Simulation summary

Y2BC [#12] by vdW-DF3-opt2 => mass per unit volume 4.52 g/cm3, E_hull (compound itself excluded from the hull) 5 meV/atom, electronic density of states at the Fermi level N(E_F) 0.45 per eV per atom